We ran r2SCAN on Ti_Pd⁰ in hexagonal TiPdGe in P6̄m2, no. 187 (supercell size: 36 atoms, reference: pure elements) and found that its E_form is 1.28 eV.
When Se_Sb⁰ (site 2 of 4) in triclinic Bi₂Sb₄Se₄Te₅ in P1, no. 1 (supercell size: 30 atoms, reference: pure elements) is calculated with SevenNet-l3i5+D3(BJ) (machine-learned potential), the E_form is 0.80 eV.
We ran r²SCAN+D4 on a neutral O vacancy in HCuOF in P21/c (32-atom cell, from the pure elements) and found that its E_form is 3.77 eV.
When V_Ca⁰ (16-fold site) in monoclinic Ca₃Pt₇Al₂ in C2/m, no. 12 (supercell size: 36 atoms, reference: pure elements) is calculated with AM05 (remark: doubtful: it includes the strain energy of another functional's geometry), the E_form is 2.73 eV.
When a neutral Sr vacancy (11-fold site) in Sr3Sn4Sb in I4/mcm (32-atom cell, from the pure elements) is calculated with PBEsol, the E_form is 3.11 eV.
We ran r2SCAN on V_O⁰ (site 2 of 3) in orthorhombic BaSn₂O₃ in Pca2₁, no. 29 (supercell size: 24 atoms, reference: pure elements) and found that its E_form is 4.23 eV.
When Bᵢ⁰ in monoclinic Nb₃WS₈ in Cm, no. 8 (supercell size: 36 atoms, reference: pure elements) is calculated with r²SCAN+rVV10 (remark: doubtful: it includes the strain energy of another functional's geometry), the E_form is 0.19 eV.
When V_Ag⁰ (next to 4 Ag, 4 Al and 4 Cu) in monoclinic Ag₄CuAl₃ in P2/m, no. 10 (supercell size: 32 atoms, reference: pure elements) is calculated with r²SCAN+D3(BJ)+SOC (remark: doubtful: it includes the strain energy of another functional's geometry), the E_form is 1.04 eV.